## H4Mg3O in P3m1, trigonal
r²SCAN results
modulus of elasticity in shear: 20 GPa
Young modulus: 49 GPa

## Mn3Nb6O11 in P-3m1, trigonal
r2SCAN+U results
modulus of elasticity in shear: 77 GPa
Young modulus: 203 GPa

## BiPt2Ra6Tl in Pmn21, orthorhombic
r2SCAN+rVV10 results
modulus of elasticity in shear: 11 GPa
Young modulus: 29 GPa

## As2W in C2/m, monoclinic
r2SCAN+rVV10 results
modulus of elasticity in shear: 98 GPa
Young modulus: 246 GPa